1. BeS (space group P42/mnm): HSE06 hybrid DFT maximum phonon frequency at Γ (simulation cell) 633.0 cm⁻¹
2. Si2SnGe (space group Cc): HSEsol maximum phonon frequency at Γ (simulation cell) 500.2 cm⁻¹, energy of mixing ΔE_mix (reference states: SiGe and SiSn, both in space group C2/c) 9.777 meV/atom
3. Hg1 In2 Te4 (space group P-42m): r2SCAN meta-GGA maximum phonon frequency at Γ (simulation cell) 174.6 cm⁻¹
4. Pt3 S2 Se4 (space group C2/m): optB88-vdW maximum phonon frequency at Γ (simulation cell) 304.6 cm⁻¹